Formula, Space group, Case, Theory, Result
ordered In0.5Ga0.5As0.5P0.5, R3m, -, HSE06+D3, total magnetic moment per atom 0.00 μB/atom
Cu4TiSe4, P-43m, temperature: 300, "Boltzmann equation in PET-MAD, on a structure that the potential relaxed and DFT didn't", "mean LTC at 300 K (phonon Boltzmann equation, machine-learned force field) 3.06 W/mK; phonon thermal conductivity in the direction of highest conductivity at 300 K from Boltzmann transport calculations with an ML potential 3.06 W/mK; lattice contribution to the thermal conductivity at 300 K, minimized over direction (Boltzmann equation, ML interatomic potential) 3.06 W/mK; MLIP-based Boltzmann-transport lattice thermal conductivity anisotropy (highest/lowest direction) at 300 K 1.00; mean phonon thermal conductivity κ_ph at 300 K for isotopically pure material (Boltzmann transport, machine-learned force field) 3.07 W/mK; average fractional linewidth Γ/ω at T = 300 K from the phonon BTE with an ML potential 4.40 %"
AcAgSe2, P21/c, -, r2SCAN, shear modulus μ 24 GPa; modulus of elasticity in tension 63 GPa
CsSb2S4, P-1, -, r2SCAN with independent particles and HSE06's gap, variation of the optical absorption onset with polarisation 0.25 eV; electronic contribution to the relative permittivity at the independent-particle level 7.83; photovoltaic efficiency limit for an absorber thickness of 500 nm 11.8 %; α at λ = 589 nm 0.00 per μm
BaSr2Ag4, Immm, -, r2SCAN with the coupling to phonons, "γ (r2SCAN, with SOC correction if any) 10.18 mJ/(mol K²)"
ZrTiInN, P6_3mc, -, r2SCAN, shear modulus μ 92 GPa; modulus of elasticity in tension 229 GPa
O′3-type Na3Co2SbO6, -, -, HSE06, volume per atom 11.1 Å³/atom
Ga4SnO8, C2/m, -, HSE06, formation energy -1.89 eV per atom
TlAsO2, Pca2_1, -, "at 0 K, r2SCAN+rVV10", largest linear electro-optic coefficient at constant strain 0.80 pm/V; maximum clamped electro-optic figure of merit n³r 9.2 pm/V; clamped n³r/ε in the optimal direction (ε parallel to the applied field) 0.44 pm/V
YPo3, Cmcm, -, rev-vdW-DF2, volume per atom 33.4 Å³/atom
Y2S, P4/nmm, (001) facet, r2SCAN, electron work function 2.96 eV
LiCa2Ga3, Cm, -, r2SCAN, formation energy -0.48 eV per atom